Calculated properties

1. NaSc₂BiO₆ (space group R3), pressurized to 4 GPa: DFT-HSE06 (remark: without LO-TO splitting) top zone-centre optical mode 685 cm-1
2. GaBiO₄ (space group Cmmm): DFT-r2SCAN (remark: without LO-TO splitting) top zone-centre optical mode 706 cm-1
3. SrAg₂SeTe (space group P3m1): DFT-r2SCAN (remark: without LO-TO splitting) top zone-centre optical mode 149 cm-1
4. Cr2Zn (space group I4/mmm): DFT-PBEsol (remark: not the ground state; doubtful; without LO-TO splitting) top zone-centre optical mode 303 cm-1
5. MgCd₇SSe₇ (space group P3m1): DFT-r2SCAN (remark: without LO-TO splitting) top zone-centre optical mode 305 cm-1
6. beta-KrF2 (space group P42/mnm), at 1 GPa: r²SCAN+rVV10 (remark: without LO-TO splitting) top zone-centre optical mode 527 cm-1
7. CuNiP (space group F-43m): DFT-PBEsol (remark: without LO-TO splitting) top zone-centre optical mode 338 cm-1
8. In₅AlP₄Sb₂ (space group P3m1), +1.5% strain along the [11̄00] axis, no transverse cell relaxation: DFT-r2SCAN (remark: without LO-TO splitting) top zone-centre optical mode 424 cm-1
9. BeHgCdTe3 (space group Imm2), on the lattice of BeHgZnTe3: MACE-MPA-0 (machine-learned potential) (remark: without LO-TO splitting) top zone-centre optical mode 474 cm-1
10. BeZn₄SeTe₄ (space group Imm2), -1.5% (001) biaxial strain: DFT-r2SCAN (remark: without LO-TO splitting) top zone-centre optical mode 447 cm-1
11. Mg5Pd (space group P4/mmm): DFT-PBEsol (remark: without LO-TO splitting) top zone-centre optical mode 274 cm-1
12. Mn₂AlGe (space group I4mm): DFT (LDA) (remark: without LO-TO splitting) top zone-centre optical mode 444 cm-1